DFT-PBEsol predicts that C4MoTa3 (space group Pm-3m) (remark: doubtful) has a ΔE_mix vs. Fm-3m TaC and Fm-3m MoC of -2.494 meV/atom.